Crystal  Case  Theory  Remark  Result
the gas-phase reaction HfBr4 + NH3 → HfBr3(NH2) + HBr  -  transition-state theory on ωB97M(2)//PBE0-D3(BJ)  not checked against measurements; the barrier from the reactants' complex may be much higher  log10 of the rate per molecule in s⁻¹ under 100 Pa of the co-reactant (200 °C) -5.7; log10 of the rate per molecule in s⁻¹ under 100 Pa of the co-reactant (300 °C) -4.1; log10 of the rate per molecule in s⁻¹ under 100 Pa of the co-reactant (400 °C) -3.0
O vacancy in the near-interface region of amorphous Al₂O₃ on (001)-oriented bixbyite In₂O₃  1.9 Å into the amorphous Al2O3 from interface 2, at a site bonded to 3 Al  TASK  one site in one model; shallow levels aren't counted; a lower structure may be missing  stable charge across the gap of bixbyite In2O3 2 e
bare Co(0001) slab  reaction Mo(C6H6)2 → Mo(C6H6)* + C6H6*, 0.84 nm² cell  r2SCAN+rVV10  not checked against measurements; a structure isn't fully relaxed  reaction energy (from the separated reactants to the adsorbed products, with the surface annealed) -2.77 eV
gas-phase reaction MoF6 + Si(OH)(NH2)3 → Mo(OSi(NH2)3)F5 + HF  second reactant: a molecular model of a silanol on nitride; surface modeled: silicon nitride  ωB97M-V//ωB97X-D3(BJ)  not checked against measurements  activation enthalpy at 298 K (from separated reactants, singlet path) 35.5 kJ/mol